DFT results

With DFT-PBEsol, we obtain for As at the Si position (AsSi) in β-silicon nitride (P63/m) (net charge +1 e) an on-site force constant of As along the softest direction of 34.6 eV/Å², an on-site IFC of As (intermediate axis) of 38.8 eV/Å² and a largest eigenvalue of the on-site force-constant matrix of As of 41.7 eV/Å².
With G0W0 from r2SCAN + r2SCAN+rVV10 relaxation energies, we obtain for Br at the Se position (BrSe) in 2H-molybdenum diselenide (P63/mmc) (remark: not converged with the cell's size; not checked against measurements) a transition level ε(+/0) measured from the VBM of 1.00 eV.